DFT results

When Al3NbO4(PO4)2 in C222_1 is calculated with DFT-r2SCAN, the density ρ is 2.30 g/cm^3, the energy relative to competing phases is 51 meV per atom and the cohesive energy (E_coh) is 6.11 eV/atom.
We ran DFT-r2SCAN on Mn2Fe7Si3 in P3m1 and found that its density ρ is 7.20 g/cm^3, its energy relative to competing phases is 59 meV per atom, its cohesive energy (E_coh) is 4.62 eV/atom and its DOS(EF) is 0.54 per eV per atom.
When CrSn6Ge6Te13 in R3 is calculated with DFT-r2SCAN, the density ρ is 6.13 g/cm^3, the energy relative to competing phases is 76 meV per atom, the cohesive energy (E_coh) is 3.04 eV/atom and the DOS(EF) is 0.15 per eV per atom.
We ran r²SCAN+rVV10 on Na4BC11(BH4)2 in C2 and found that its density ρ is 1.76 g/cm^3, its energy relative to competing phases is 15 meV per atom, its cohesive energy (E_coh) is 5.09 eV/atom and its DOS(EF) is 0.08 per eV per atom.
We ran DFT (LDA) on RhIrGe2 in Pmn2_1 and found that its density ρ is 12.31 g/cm^3 and its DOS(EF) is 0.49 per eV per atom.
When NbVO5 in P2_12_12_1 (non-spin-polarized) is calculated with DFT-r2SCAN, the density ρ is 3.25 g/cm^3 and the cohesive energy (E_coh) is 6.31 eV/atom.
When CsB2C4N in Amm2 is calculated with r²SCAN+rVV10, the density ρ is 3.08 g/cm^3, the energy relative to competing phases is -12 meV per atom and the cohesive energy (E_coh) is 6.62 eV/atom.
When LiCu2O4 in Fd-3m is calculated with DFT-r2SCAN, the density ρ is 4.85 g/cm^3, the energy relative to competing phases is 101 meV per atom, the cohesive energy (E_coh) is 3.82 eV/atom and the DOS(EF) is 0.46 per eV per atom.
We ran DFT-r2SCAN on WAs2 in C2/m and found that its density ρ is 10.86 g/cm^3, its energy relative to competing phases is 17 meV per atom, its cohesive energy (E_coh) is 4.63 eV/atom and its DOS(EF) is 0.35 per eV per atom.
We ran r²SCAN+rVV10 on ZrMoN in P4/nmm and found that its density ρ is 8.33 g/cm^3, its energy relative to competing phases is 30 meV per atom, its cohesive energy (E_coh) is 6.92 eV/atom and its DOS(EF) is 0.39 per eV per atom.
When Zr3Si2C2 in P6_3/mmc is calculated with DFT-r2SCAN, the density ρ is 5.27 g/cm^3, the energy relative to competing phases is 215 meV per atom, the cohesive energy (E_coh) is 6.62 eV/atom and the DOS(EF) is 0.22 per eV per atom.
When Ti3Ta2Re4Pd in P4/mmm is calculated with DFT-r2SCAN, the density ρ is 14.47 g/cm^3, the energy relative to competing phases is 33 meV per atom, the cohesive energy (E_coh) is 6.94 eV/atom and the DOS(EF) is 0.49 per eV per atom.
When Sr3Pb3Bi6Te16 in R-3m is calculated with r²SCAN+rVV10, the density ρ is 7.04 g/cm^3, the energy relative to competing phases is 78 meV per atom, the cohesive energy (E_coh) is 3.13 eV/atom and the DOS(EF) is 0.51 per eV per atom.
When ScHfTi2N4 in R-3m is calculated with DFT-r2SCAN, the density ρ is 7.45 g/cm^3, the energy relative to competing phases is 50 meV per atom, the cohesive energy (E_coh) is 6.84 eV/atom and the DOS(EF) is 0.36 per eV per atom.
We ran DFT-r2SCAN on Sr11P6O2 in C2 and found that its density ρ is 3.66 g/cm^3 and its cohesive energy (E_coh) is 4.00 eV/atom.
We ran DFT-r2SCAN on CmGe26Si26P in R3m and found that its density ρ is 4.11 g/cm^3, its energy relative to competing phases is 97 meV per atom and its cohesive energy (E_coh) is 4.21 eV/atom.